Compound & Space group & Method & Remark & Formation energy [eV per atom] \\
\hline
orthorhombic Mn2Ru2PdPt5Ni6 & Fmm2 & PET-OMat-S (machine-learned potential) & - & -0.1 \\
C3H9Br2ISe & C2/c & PBEsol & - & -0.2 \\
Zr4N3 & R3m & r²SCAN & - & -1.7 \\
VN4 & P-1 & RPA@PBEsol & not the ground state; doubtful: it includes the strain energy of another functional's geometry & 0.5 \\
tetragonal Cd4MgS5 & I-4m2 & PBEsol & - & -0.8 \\
rhombohedral CaZnCdWO6 & R3 & r²SCAN & - & -2.2 \\
hexagonal Ho2V3Au & P63/mmc & PBE & - & -0.1 \\
tetragonal AuSnSb & P4222 & optPBE-vdW & - & 0.0 \\
Cd3PrBi2 & P-3m1 & MACE-MPA-0 (machine-learned potential) & - & -0.3 \\
tetragonal RuAu3Al4 & P4/mmm & optPBE-vdW & - & -0.3 \\
zircon-type ScVO4 & I41/amd & MS-PBEl & doubtful: it includes the strain energy of another functional's geometry & -2.8 \\
rocksaline MgWN2 & - & PBEsol & - & -1.1 \\
trigonal CdPtF6 & P-31c & HSE06 & doubtful: it includes the strain energy of another functional's geometry & -1.8 \\
Ga2Se3S2 & Cm & PBEsol & - & -0.4 \\
MgCd2ZnTe4 & P-42m & PET-MAD-S 1.6 (machine-learned potential) & - & -0.7 \\
MoRh8 & I4/mmm & SCAN & doubtful: it includes the strain energy of another functional's geometry & -0.1 \\
tetragonal Mn2CoPt2Ni & P4mm & r²SCAN & not the ground state & -0.4 \\
trigonal MgCdZn4Te6 & P3m1 & HSE06 & - & -0.7 \\
YPd2Sn2 & I4/mmm & PBEsol & - & -0.7 \\
monoclinic YLuMg2P2O2 & P2/m & MACE-MPA-0+D3(BJ) (machine-learned potential) & - & -2.1 \\
FePtPd14 & Amm2 & PET-OMat-S (machine-learned potential) & - & 0.0 \\
tetragonal Ba2RuZnN & P4/mmm & r²SCAN & - & -0.3 \\
tetragonal Au5Li4 & I4/mmm & OFR2 & doubtful: it includes the strain energy of another functional's geometry & -0.4 \\
orthorhombic SrAgAs & Immm & PET-MAD-S 1.6 (machine-learned potential) & - & -0.8 \\
tetragonal Na2ZnSiTe4 & I-4 & PET-OMat-S+D3(BJ) (machine-learned potential) & - & -0.5 \\
tetragonal Ni9AuSn2 & P4/mmm & PBEsol & - & -0.1 \\
rhombohedral LuSc3Ru6Ni2 & R3m & SOGGA11 & - & -0.4 \\
Hf2FeN & P63/mmc & PBEsol & - & -0.9 \\
Ti4IrAu & P4/mmm & RPA@r2SCAN & - & -0.5 \\
orthorhombic Sn2Pb3Si3 & Amm2 & HSE06 & doubtful: it includes the strain energy of another functional's geometry & 0.3 \\
orthorhombic Au3Sb2 & Ibam & r²SCAN & - & 0.0 \\
monoclinic SrPt4As6 & C2/c & MACE-MPA-0 (machine-learned potential) & - & -0.7 \\